DFT results

PW91 run on AgCuBr2 in P3m1 finished: electron effective mass = 0.14 m_e